[hybrid DFT (HSE06)] Ga4SbAs3 (Amm2) (remark: doubtful: it includes the strain energy of another functional's geometry): enthalpy of mixing ΔH_mix from the P42/mnm end members GaAs and GaSb = 26.12 meV atom⁻¹